Simulation summary

formula	space group	theory	result	experiment
triclinic Pb5Ti5O14	P1, #1	r2SCAN+U	lattice thermal conductivity along the a axis at room temperature from the Boltzmann transport equation with r2SCAN+U 1.72 W m-1 K-1; lattice contribution to the thermal conductivity along b at room temperature (Peierls–Boltzmann equation, r2SCAN with a Hubbard U correction) 2.05 W m-1 K-1; κ_L along c at room temperature (r2SCAN+U, phonon BTE) 2.47 W m-1 K-1; largest principal value of the r2SCAN+U BTE lattice thermal conductivity tensor at room temperature 2.59 W m-1 K-1; MFP above which phonons contribute half of κ_L at room temperature from the Boltzmann transport equation with r²SCAN+U 16.1 nm; average κ_L at room temperature without isotope scattering (r2SCAN+U, phonon BTE) 2.06 W m-1 K-1	-
monoclinic HfZrSeS5	Pm, #6	r2SCAN+rVV10	volume 21.3 A^3/atom	-
monoclinic SbTeSe4	P2/m, #10	vdW-DF-cx	E_form -0.09 eV/atom	-
rhombohedral CaIn10O16	R3m, #160	r²SCAN	ε_elec from r2SCAN 4.21	-
tetragonal CuIn3P2S2	P-4m2, #115	r²SCAN	D_calc 4.73 g/cc; E_compound − E_competing phases 15 meV per atom; cohesive energy 3.47 eV/atom	-
AuGe2	Pnnm	r²SCAN	square root of the Fermi-surface average of v_F² 10.09 10⁵ m/s; ħω_p,a 6.24 eV; plasma frequency ω_p along b 3.82 eV; plasma frequency ω_p along c 6.72 eV	-
Ag2BeSiTe4	I-4	AMSET without the carriers' screening of phonons (r2SCAN's bands fitted to HSE06's, with spin-orbit coupling)	Fröhlich scattering fraction for holes in the impurity-free crystal at room temperature 94 %; ratio of the maximum p-type power factor along the best axis to the worst-axis power factor at the same carrier concentration (AMSET, 300 K) 1.7; maximum p-type power factor along the best axis at room temperature from AMSET 9.0 μW/(cm K²); AMSET-predicted p-type electrical conductivity at a carrier density of 10¹⁹ cm⁻³ and T = 300 K 157 S/cm; AMSET-calculated mobility at room temperature for a hole concentration of 10¹⁹ cm⁻³ 98 cm²/Vs	-
cubic Laves phase LaAl2	-	r2SCAN+rVV10	E_form -0.55 eV/atom	formation enthalpy = -36 kcal/mol (298 K)
tetragonal LaCoSiN	P4/nmm, #129	r²SCAN	modulus of rigidity (G) 87 GPa; modulus of elasticity in tension 220 GPa	-
triclinic Cu13Si2	P-1, #2	r2SCAN+rVV10	E_form -0.03 eV/atom	-
tetragonal KBaTa2O6	P4/mmm, #123	r²SCAN	volume 13.2 A^3/atom	-
beta-USi2(21-30) surface	-	r²SCAN	surface energy γ 1.17 J m-2	-
orthorhombic TiTa2Mo	Immm, #71	r2SCAN, from the Fermi surface	average plasma frequency 5.66 eV	-
Pd5CuBi2	Pmma	r²SCAN	volume 17.1 A^3/atom	-
tetragonal TaVW	P4/nmm, #129	r²SCAN	E_form -0.03 eV/atom	-
Hf3RhO	Cmcm	r²SCAN	modulus of rigidity (G) 85 GPa; modulus of elasticity in tension 222 GPa	-